Simulation summary

monoclinic HfO2 in #14, Y_Hf-v_O associate, most stable geometry for each charge state by r2SCAN (remark: not checked against measurements) -> relaxation volume in charge state +1 with the Fermi level at the valence band maximum 5.0 Å³, trace of the relaxation volume tensor for q = +1, EF at the CBM 5.9 Å³, dΔE_f/dε for (001) in-plane biaxial strain (positive in tension), q = +1, εF = 0 at the VBM -66 meV/%, dE^f/dε under [100] uniaxial tension, charge state +1, EF = EV -6 meV/%